DFT results

At the HSE06+D3(BJ) level, neutral antisite Sn on the Zr sublattice in trigonal ZrSn₂Se₆ (space group P3̄m1, No. 164) (36-atom cell) shows a theoretical gap between filled and empty levels of 0.121 eV.
According to HSE06+D3(BJ), neutral antisite Te on the S sublattice (site 2 of 2) in monoclinic Mo₃S₃SeTe₂ (space group Cm, No. 8) (36-atom cell) has a theoretical widest gap near the Fermi level of 1.169 eV and a theoretical gap between filled and empty levels of 1.169 eV.
At the PET-OMat-S+D3(BJ) (machine-learned potential) level, a sheet of BiSbSeTe2 (space group Cm) (2 layers) shows a cleavage energy of 0.4 J/m².
According to r2SCAN+rVV10, substitutional Bi on the Se site in monoclinic CsGaSe₂ (space group C2/c, No. 15) (1 in 16) (remark: doubtful: it includes the strain energy of another functional's geometry) has a substitution energy of 2.6 eV.